Simulation summary

Task: estimate the r²SCAN result for Zr2FePt3Si4 in P-4m2.
Answer: average net Bader charge per Zr atom 1.73 e, average net Bader charge per Fe atom -0.04 e, average net Bader charge per Pt atom -2.17 e and average net Bader charge per Si atom 0.77 e

Task: estimate the r²SCAN result for ErU2O2S3 in I4/mmm.
Answer: average net Bader charge per Er atom 1.96 e, average net Bader charge per U atom 2.30 e, average net Bader charge per O atom -1.30 e and average net Bader charge per S atom -1.32 e